Calculated properties

| compound | system | method | remark | ¹¹⁵In quadrupolar coupling constant C_Q [MHz] |
|---|---|---|---|---|
| amorphous In-Zn-O with In:Zn = 1:3 | In atom (bonded to 5 O; to 6 O without the defect; 2.40 Å from the defect) at an O vacancy (charge 0; the missing O was bonded to 2 In and 2 Zn; nearest metals Zn at 1.5 Å, In at 1.9 Å, In at 2.4 Å, Zn at 2.6 Å and Zn at 3.0 Å) | HSE06 on r2SCAN geometries | such values missed their lab check, which had only other elements; a learned potential made the glass; it may ionize in a larger cell; includes a lasting rearrangement of the glass | -151 |